## CH2ICH adsorbed on the Ru(0001) surface
rev-vdW-DF2 results
remark: some starts fell apart, so it may be short-lived
shortest bond from adsorbate C to surface Ru: 2.09 Å
shortest bond from adsorbate H to surface Ru: 1.84 Å
shortest bond from adsorbate I to surface Ru: 2.66 Å
longest C-H bond length within the adsorbate: 1.21 Å
C-C bond length within the adsorbate: 1.50 Å
C-I bond length within the adsorbate: 2.25 Å